Computed values

ωB97X-D3(BJ) gives gaseous Sn(OH)(dmamp) (name: (1-dimethylamino-2-methyl-2-propoxo)(hydroxo)tin) a shortest Sn–O bond length (central atom to ligand) of 2.009 Å, a longest centre–ligand distance r_max(Sn–O) of 2.027 Å, a r(Sn-N) of 2.368 Å, a N-Sn-O bond angle (min.) of 75 deg, a widest angle at tin between Sn–N and Sn–O bonds of 83 deg and an angle subtended at Sn by two O atoms of 97 deg.